With PBE0-D3(BJ), we obtain for the gas-phase reaction ZrI4 → ZrI3 + I a Zr-I distance to the leaving ligand in the reactant of 2.676 Å, a total Wiberg-Mayer bond order to the leaving ligand of 1.17, a relaxed force constant of the bond that breaks of 172 N/m, a Bader charge on the leaving ligand in the reactant of -0.49 e and an electronic dissociation energy to unrelaxed fragments of 379 kJ/mol.